{"formula": "cubic AlOs", "sg": "Pm-3m", "case": "neutral Os vacancy, chemical potentials bounded by the elemental phases or spontaneous vacancy formation, competing compounds not considered", "xc": "PBEsol on r2SCAN geometries", "remark": "not checked against measurements", "defect formation energy (Os-rich) [eV]": 1.39, "defect formation energy (Al-rich) [eV]": 0.69}
{"formula": "reaction MoH2(EtCp)2* → MoH2(cyclo[C(CHCH3)CHCHCHCH])(EtCp)* + H* on Mo(110) precovered with 9.1 H per nm²", "case": "in-plane cell area 1.75 nm²", "xc": "harmonic transition-state theory on r2SCAN+rVV10//rev-vdW-DF2", "remark": "the same calculation in rev-vdW-DF2 missed its lab check on clean surfaces' barriers; an adsorbate's ring lies on the surface, and has nearly left its metal; may be too fast, as any rise to the separated fragments isn't counted", "base-10 logarithm of the forward reaction rate constant in s⁻¹ at 200 °C": 7.0, "base-10 logarithm of the forward reaction rate constant in s⁻¹ at 300 °C": 7.9, "base-10 logarithm of the forward reaction rate constant in s⁻¹ at 400 °C": 8.6}
{"formula": "aminated monoclinic HfO2(001) slab with 3.8 NH2 and 3.8 OH per nm², both in bridge sites", "case": "surface Hf atom (bonded to 5 O and N, and to As of the adsorbate; 1.3 Å below the adsorbate-free surface's top heavy atom) beside intact adsorbed AsH3, coverage = 0.95/nm2", "xc": "r2SCAN ΔSCF on r2SCAN+rVV10 geometries", "remark": "its lab check passed, but had no case like this; the surface is metastable, as it has a lower form; its calibration, in a metal, may not carry over; less sure for a transition metal in a compound", "E_B(Hf 4f7/2) (adsorbate-free surface E_vac = 0, calibrated to one experimental line) [eV]": 20.58}
{"formula": "(Ca, W) co-doped monoclinic ZrO2 (P21/c) with 3.12% Ca and 3.12% W on the cation sites", "case": "unstressed, disorder represented by a single Zr30CaWO64 quasirandom cell", "xc": "DFT (LDA)", "⟨ε^S⟩, static relative permittivity": 20.0, "minimum principal value of the static relative permittivity tensor at fixed strain": 16.2, "intermediate principal static dielectric constant (strain-clamped)": 20.9, "largest principal low-frequency dielectric constant, clamped (fixed strain)": 22.8}
{"formula": "4H-SiC", "sg": "P63mc", "case": "interstitial Ir, 4H polytype, charge +2, spin 1/2, about Cs symmetry, nucleus: Si with 4 C at 1.86 to 1.88 Å, 4.03 Å from the atom with the most spin", "xc": "r2SCAN on HSE06 geometries", "remark": "this charge is never the stable one; sensitive to the k-mesh; the isotropic part lacks core polarization", "²⁹Si isotropic hf coupling (A_xx + A_yy + A_zz)/3 [MHz]": -78.6, "A_dip(²⁹Si) (A∥ = A_iso + 2A_dip) [MHz]": -8.18}
{"formula": "(100) surface of HfF4", "case": "ligand transfer F* + SiCl3(CH3) → Cl* + SiFCl2(CH3), which hands Cl to a top Hf atom (originally bonded to 6 F), surface area of 1.52 nm² per cell", "xc": "HSE06-D3(BJ)//r2SCAN+rVV10", "remark": "not checked against measurements", "initial-state adsorption energy E_ads (negative values indicate binding) [eV]": -0.72, "reaction energy from the separated reactants to the separated products [eV]": -0.27, "reaction energy before product desorption, relative to the separated reactants [eV]": -0.78, "desorption energy of the product molecule [eV]": 0.51}
{"formula": "MoF6 on unpassivated GaN(10-10)", "case": "molecularly adsorbed at 1.01 per nm²", "xc": "rev-vdW-DF2//r2SCAN+rVV10", "remark": "not checked against measurements", "adsorption energy, negative when adsorption is favourable [eV]": -2.30}
{"formula": "hexagonal La2O3", "sg": "P-3m1", "case": "In on La's site", "xc": "DFT-HSE06", "remark": "r2SCAN misplaces the host's 4f levels; the carriers may be the host's own; a charge may not be stable; the host's gap may be too narrow", "ε(2+/0) − E_v [eV]": 1.20, "E_c − ε(2+/0) [eV]": 4.03}
{"formula": "CH4(ads) on (Al,Co)-terminated CoAl(110) with CH3(ads) already present at 7.7 nm⁻²", "case": "in-plane cell area 0.91 nm²", "xc": "rev-vdW-DF2", "remark": "this method missed its lab check on clean surfaces", "surface binding energy of the adsorbate, E_b (negative if bound) [eV]": -0.14, "coverage-induced change in adsorption energy from the clean surface (positive if weaker) [eV]": -0.03}
{"formula": "a-In–Ga–Zn–O with cation ratio In:Ga:Zn = 2:1:2", "case": "O atom (neighbours Zn at 2.01 Å (which has 4 O), In at 2.10 Å (4 O), In at 2.23 Å (5 O), In at 2.28 Å (6 O)), undefected host, quenched structure no. 6, broadening width 1 eV, energies corrected to reproduce the experimental peak in ZnO", "xc": "r2SCAN with a full core hole", "remark": "such values missed their lab check; a learned potential made the glass", "oxygen K-edge photoabsorption onset (defined by σ reaching 0.25 Mb) [eV]": 531.61, "intensity-weighted mean energy of the O K-edge absorption (528–548 eV) [eV]": 538.41, "energy of the 1st of 3 peaks in the oxygen K-edge X-ray absorption spectrum [eV]": 533.2, "energy of the 2nd of 3 peaks in the O K-edge XANES [eV]": 538.9, "oxygen K-edge NEXAFS peak position (3rd peak out of 3) [eV]": 544.4}
{"formula": "P_Cu at the Al-terminated θ-CuAl2(001)/N-terminated WC-type TaN(0001) coincidence interface", "case": "most compressed Cu site, solute density 1/1.08 nm⁻², coincidence cell 3:15, twist 15°, ε(TaN) = 0.1%, -3.7%", "xc": "DFT-r2SCAN", "remark": "not checked against measurements; an idealized interface, with no sites tried inside the TaN", "solute binding energy relative to a substitutional site in bulk CuAl2, negative if bound [eV]": -0.51}
{"formula": "Al3Ta(110) slab with one Ir atom substituted at the Ta site 4.0 Å below its Al-terminated surface", "xc": "rev-vdW-DF2", "vertical position of Ir above the clean surface's outermost atoms [angstrom]": -4.19, "distance of Ir from the ideal lattice position [angstrom]": 0.22, "minimum Ir–Al interatomic distance [angstrom]": 2.51, "QTAIM charge of Ir [e]": -3.10, "Δr_max (host atoms) [angstrom]": 0.10}
{"formula": "a-In–Ga–Zn–O with cation ratio In:Ga:Zn = 2:3:1", "case": "O atom (bonded to 2 Ga and 1 Zn; 2.02 Å from the defect) at interstitial H (charge +1; as a hydroxyl; nearest metals Ga at 2.6 Å, In at 2.7 Å, In at 2.7 Å, Zn at 3.2 Å and Ga at 3.2 Å)", "xc": "LAK on r2SCAN geometries", "remark": "such values missed their lab check; a learned potential made the glass; includes a lasting rearrangement of the glass", "electric quadrupole coupling constant C_Q of the O-17 nucleus [MHz]": 3.54}
{"formula": "H-terminated Ge(110) (one H per surface Ge atom)", "case": "etch step (*Ge)(*GeH)Ge(OH)2 + H2O(g) → (*GeH)Ge(OH)3 + *GeH (H2O breaking the Ge-Ge back bond; once the site has reacted with 1 H2O), simulation cell of 1.36 nm²", "xc": "transition-state theory on HSE06-D3(BJ)//r2SCAN+rVV10", "remark": "r2SCAN+rVV10 missed its lab check on barriers", "decadic logarithm of the barrier-crossing frequency per vacant site in s⁻¹ from the gas at 1 Torr and 25 °C": -10.1, "decadic logarithm of the barrier-crossing frequency per vacant site in s⁻¹ from the gas at 1 Torr and 250 °C": -4.5, "decadic logarithm of the barrier-crossing frequency per vacant site in s⁻¹ from the gas at 1 Torr and 600 °C": -1.4, "log10 of the rate constant in s⁻¹ for passage from the adsorbed state through the TS at 25 °C": -6.6, "log10 of the rate constant in s⁻¹ for passage from the adsorbed state through the TS at 250 °C": 1.8, "log10 of the rate constant in s⁻¹ for passage from the adsorbed state through the TS at 600 °C": 6.3}
{"formula": "cubic purple plague", "sg": "Fm-3m", "case": "Bi diffusion by exchange with a vacancy, Al-substitutional, in a pair with V_Al, rich limits at Δμ_i = 0 or zero vacancy formation energy, whichever is reached first, without other compounds", "xc": "PBEsol on r2SCAN geometries", "remark": "the same calculation in r2SCAN missed its lab check; an upper bound; diffusion in real samples may be far faster", "activation energy of diffusion with equilibrium vacancies, Au-rich [eV]": 1.58, "activation energy of diffusion with equilibrium vacancies, Al-rich [eV]": 2.26}
{"formula": "the reaction SiH2Cl2* → SiHCl2* + H* on Si-terminated PtSi(011) (axes b < a < c) precovered with 3.8 CH3 per nm²", "case": "1.58 nm² cell", "xc": "harmonic transition-state theory on rev-vdW-DF2", "remark": "this method missed its lab check on clean surfaces' barriers", "base-10 logarithm of the forward reaction rate constant in s⁻¹ at 200 °C": 9.8, "base-10 logarithm of the forward reaction rate constant in s⁻¹ at 300 °C": 10.2, "base-10 logarithm of the forward reaction rate constant in s⁻¹ at 400 °C": 10.5, "log10 of the reverse rate constant in s⁻¹ at 300 °C, per site at unit coverages": -0.2, "log10 of the reactive sticking probability at 300 °C, assuming no blocking by the layer": -2.1}
{"formula": "reaction MoCl5(g) + 13 SiHCl3(g) → MoSi2(s) + 11 SiCl4(g) + 13/2 H2(g)", "xc": "rev-vdW-DF2", "remark": "this method missed its lab check, putting depositions too far uphill", "ΔE_rxn (electronic) [eV]": -4.42, "ΔG at 200 °C with each gas at 1 bar [eV]": -5.31, "ΔG at 300 °C with each gas at 1 bar [eV]": -5.44, "ΔG at 400 °C with each gas at 1 bar [eV]": -5.58}
{"formula": "monolayer MoS2 with top-side S vacancies at one per 16 top S sites", "case": "etch step O2(g) → O (on 1 Mo and 1 S) + O (on 3 Mo) (O2 breaking its O-O bond), simulation cell of 1.40 nm²", "xc": "RPBE//r2SCAN+rVV10", "remark": "not checked against measurements", "binding energy of the reactant to the surface (negative if bound) [eV]": -1.10, "product energy relative to the separated reactants [eV]": -2.74}
{"formula": "amorphous InGaZnO4 (cooled at 3 K/ps)", "case": "Ga atom (bonded to 4 O; 3.79 Å from the defect) at interstitial H (charge +1; as a hydroxyl; nearest metals Ga at 2.5 Å, In at 2.7 Å, Ga at 2.9 Å, In at 3.1 Å and Zn at 3.1 Å)", "xc": "DFT-r2SCAN", "remark": "such values missed their lab check; a learned potential made the glass", "gallium-71 quadrupolar coupling C_Q [MHz]": 17.8, "EFG asymmetry parameter η": 0.58}
{"formula": "gas-phase protolysis of the molybdenum complex Mo(N(CH3)2)4 by N2H4 to give Mo(N(CH3)2)3(NH2NH) + HN(CH3)2", "xc": "r2SCAN-D4//ωB97X-D3(BJ)", "remark": "the same calculation in ωB97M-V missed its lab check on activation energies", "ΔH‡ (298 K, singlet path, vs. separated reactants) [kJ mol⁻¹]": 34.2}
{"formula": "Nb(N(CH3)2)5 + CH3 → Nb(CH3NCH2)(N(CH3)2)4 + CH4 (gas-phase abstraction)", "xc": "PBE0-D3(BJ)//ωB97X-D3(BJ)", "remark": "the same calculation in ωB97M-V missed its lab check on transition metals' reaction enthalpies", "enthalpy of reaction at 298 K [kJ mol⁻¹]": -107.8}
{"formula": "reactant complex of the gas-phase abstraction Al(CH3CH(CH3)O)(CH3)2 + Cl → Al(CH3C(CH3)O)(CH3)2 + HCl", "case": "S = 1/2", "xc": "ωB97X-D3(BJ)", "C-H internuclear distance for the bond broken in going from reactants to products [angstrom]": 1.11, "C–H Mayer BO (bond cleaved in the reaction)": 0.92, "Cl–H distance (bond formed in the reaction) [angstrom]": 3.19, "Mayer bond index of the Cl-H bond that the reaction creates": 0.00}
{"formula": "α-Al2O3", "sg": "R-3c", "case": "Ga on Al's site next to a vacancy of O, net spin 0 μB at charge +2 and 1 μB at charge +1, in a metastable form at charge +2", "xc": "DD-r2SCAN", "remark": "one charge is never the lowest (negative U); such barriers missed their lab check, and real ones can be far lower", "hole capture barrier E_b (classical, CCD, initial charge state q = +1) [eV]": 1.12, "Marcus activation energy for hole capture by the defect in charge state +1 [eV]": 1.00}
{"formula": "substitutional Zn on the Al site at the 180° domain wall lying in the (10-10) plane of wurtzite AlN", "case": "zigzag inversion domain boundary (IDB*), charge state q = -1, one defect per 185 Å² of wall, planar wall motion", "xc": "LDA on r2SCAN+rVV10 geometries", "remark": "not checked against measurements", "intrinsic domain-wall motion barrier (no defect) for the same wall area [eV]": 5.791}